Computed values

- TaFePtPd (space group No. 119), -1% (001) biaxial strain: PET-OMat-S (machine-learned potential) minimum optical phonon frequency ω$_{min}$ at the Γ point (imaginary modes negative) 121.1 cm-1
- YNiSiN (space group No. 129), cell parameters taken from LaNiSiN: DFT-PBEsol computed energy gap 0.00 eV
- AgIn$_2$AsS$_2$ (space group No. 119), under 4 GPa: SOGGA11 computed energy gap 0.65 eV
- ordered In$_{0.75}$Al$_{0.25}$P (space group No. 160): HISS atomic volume 23.9 Å3/atom